K3AgSn2O6 (No. 4); DFT (r2SCAN); formation enthalpy -1.53 eV atom⁻¹
half-Heusler MgCuBi (No. 216); DFT (r2SCAN); formation enthalpy -0.15 eV atom⁻¹